* cubic cadmium oxide (Fm-3m, #225): optB86b-vdW+U electronic density of states near the Fermi level (within about 0.4 eV) 0.279 states/eV per atom
* tetragonal Ba2CaAu3Sn4 (P-4m2, #115), neutral calcium-on-barium antisite, supercell size: 30 atoms, reference: pure elements: MACE-MPA-0 (machine-learned potential) energy of formation 0.54 eV
* orthorhombic nickel metavanadate (Amm2, #38), titanium incorporated on the vanadium sublattice (7-fold site), 1/8 substitution: DFT-r2SCAN total magnetic moment per cell 7 Bohr magnetons, maximum atom-resolved spin moment 1.633 Bohr magnetons
* tetragonal Y5PtAu4 (P4/mmm, #123), (110) slab, 5.0 Å thick film: DFT-r2SCAN electronic density of states near the Fermi level (within about 0.2 eV) 0.843 states/eV per atom
* hexagonal Zr2PtGa3 (P63/mmc, #194), neutral interstitial boron atom, supercell size: 36 atoms, reference: pure elements: DFT-PBEsol energy of formation 1.82 eV
* cubic BaZrO3 (Pm-3m), Si substituting for O, 8.33% Si: DFT-PBEsol calculated widest DOS gap near the Fermi level EF 0.894 eV, calculated occupied-unoccupied gap 0.201 eV [lab value: undoped BaZrO3 (cubic perovskite, Pm-3m): band gap = 5.33 eV]
* hexagonal YMn6Ge6 (P6/mmm, #191), (10-11) slab, 3.9 Å thick film: DFT-r2SCAN mean NN distance 2.535 Å, separation of the film's two opposite outermost atomic planes 5.151 Å, separation of the closest pair of atoms 2.473 Å
* Ag3Al, (11-20) film, t ≈ 9 Å, outermost Ag atoms replaced with Zn: DFT-r2SCAN E_vac − EF 4.16 eV